Computed values

Rb₂GeBr₄ in I4/mmm, constrained to the Cs₂GeBr₄ lattice
functional: HSE
calculated band gap: 1.87 eV

Al₃RhPt₂ in P4/mmm
functional: HSE
calculated band gap: 0.00 eV

PtLaIn₂ in Cmcm
functional: r²SCAN
calculated band gap: 0.00 eV

IrCu₅ in P4/mmm
functional: GGA-PBEsol
calculated band gap: 0.00 eV

ZnAuAgSiS₄ in I4̄
functional: WC
calculated band gap: 0.75 eV

Y₃O₄At in P4/mmm
functional: HSE
calculated band gap: 3.02 eV

KTlO in C2/m, -3.6% uniaxial strain along [010], other dimensions held
functional: WC
calculated band gap: 1.07 eV

Co₄WNb₅ in P4/mmm, -0.75% uniaxial strain parallel to [001]
functional: HISS
calculated band gap: 0.00 eV

MgLi₂Br₄ in Cmmm
functional: LDA (VWN)
calculated band gap: 4.30 eV

B2 cesium bromide, (110) plane strained biaxially by -0.8%
functional: HSE
calculated band gap: 5.53 eV
experiment: unstrained CsBr (CsCl type, Pm-3m): band gap 7.3 eV (mostly low-temperature values)

GaAlLi₂K₄P₄ in I222
functional: HSE
calculated band gap: 2.46 eV

PdMoWV in P4mm, P4mm ordering, 43% unlike pairs
functional: r²SCAN
calculated band gap: 0.00 eV

rutile iridium oxide, applied [110]–[001] shear of +2.25%
functional: r2SCAN+rVV10
calculated band gap: 0.00 eV
experiment: unstrained IrO2 (rutile, P42/mnm): band gap 0 eV (metallic, no gap)

MgVBr6 in R-3
functional: GAM
calculated band gap: 0.00 eV

Zn₅NiTi₂ in I4/mmm, (110) plane strained biaxially by -1%
functional: GGA-PBEsol
calculated band gap: 0.00 eV

Al₃Fe₄Ge in P4/mmm
functional: GGA-PBEsol
calculated band gap: 0.00 eV